Computed values

orthorhombic N₄Ti₃ [#62] by HSE06 => E_form -1.49 eV/atom
hexagonal CaINSr [#186] by PET-OMat-S (machine-learned potential) => E_form -1.20 eV/atom
cubic Ag₃NaSnTe₄ [#215] by LDA (remark: doubtful: it includes the strain energy of another functional's geometry) => E_form 0.00 eV/atom
monoclinic AsAu₃S₂Se [#8] by LDA => E_form 0.03 eV/atom
tetragonal Fe₅NiPt₄ [#123] by rev-vdW-DF2 (remark: doubtful: it includes the strain energy of another functional's geometry) => E_form -0.15 eV/atom
Zn3Sn3Se2Te4 [C2/m] by PET-MAD-S 1.6 (machine-learned potential) (remark: doubtful: it relaxed to a cell whose proportions differ from the given one's by over 8%) => E_form -0.33 eV/atom
monoclinic GeSb₂Sc₂SnTe₈ [#6] by LDA (remark: doubtful: it includes the strain energy of another functional's geometry) => E_form -0.52 eV/atom
tetragonal As₂CuIn₃Se₂ [#115] by r²SCAN => E_form -0.47 eV/atom
tetragonal Fe₇InN₂ [#123] by PBEsol => E_form -0.11 eV/atom
monoclinic AuBa₄Pt [#12] by LDA => E_form -0.46 eV/atom
tetragonal Pd₃PtY₄ [#123] by HSE06 (remark: doubtful: it includes the strain energy of another functional's geometry) => E_form -1.12 eV/atom
trigonal Co₃Fe₃Pd₂ [#156] by MACE-MPA-0 (machine-learned potential) => E_form 0.08 eV/atom
trigonal FIrTe [#156] by rev-vdW-DF2 => E_form -0.62 eV/atom
rhombohedral Al₃As₂B₂Sb₃ [#160] by HSE06 (remark: doubtful: it includes the strain energy of another functional's geometry) => E_form 0.07 eV/atom
rhombohedral IrRu₃Zr₂ [#166] by PBEsol => E_form -0.44 eV/atom
orthorhombic LaLuS₃ [#62] by PBEsol => E_form -2.16 eV/atom
rhombohedral LaMgPS [#166] by PBEsol => E_form -1.43 eV/atom
orthorhombic IrSe₃Y₄ [#65] by AM05 (remark: doubtful: it includes the strain energy of another functional's geometry) => E_form -1.51 eV/atom
tetragonal Sb₄SrZn₄ [#87] by HSE06 => E_form -0.14 eV/atom
monoclinic Al₂Co₃Ni [#8] by HSE06 (remark: doubtful: it includes the strain energy of another functional's geometry) => E_form -0.36 eV/atom
monoclinic LiO₈Sb₃ [#14] by HSE06 (remark: doubtful: it includes the strain energy of another functional's geometry) => E_form -1.52 eV/atom
monoclinic FeP₄Ru [#10] by r2SCAN+rVV10 => E_form -0.56 eV/atom
rhombohedral NiPdSiSr [#160] by r2SCAN-L (remark: doubtful: it includes the strain energy of another functional's geometry) => E_form -0.54 eV/atom
hexagonal Al₃Pd₂ [#194] by HSE06 => E_form -0.68 eV/atom
orthorhombic ordered Rb₀.₂₅K₀.₇₅I [#65] by vdW-DF3-opt1 => E_form -1.79 eV/atom
trigonal Hg₃S₄Te₂Zn₃ [#156] by r²SCAN => E_form -0.41 eV/atom
monoclinic GaNi₂S₃ [#8] by TM (remark: doubtful: it includes the strain energy of another functional's geometry) => E_form -0.47 eV/atom
orthorhombic Al₂Cu₂IrRu [#42] by r2SCAN+SOC => E_form -0.09 eV/atom
tetragonal Ag₂CdS₄Si [#121] by LDA (remark: doubtful: it includes the strain energy of another functional's geometry) => E_form -0.51 eV/atom
monoclinic Bi₂KNbSe₆ [#12] by r²SCAN (remark: doubtful: it includes the strain energy of another functional's geometry) => E_form -0.64 eV/atom
orthorhombic F₂InTl [#38] by HSE06 => E_form -1.71 eV/atom
NiSi2P3 [Cm] by AM05 (remark: doubtful: it includes the strain energy of another functional's geometry) => E_form -0.23 eV/atom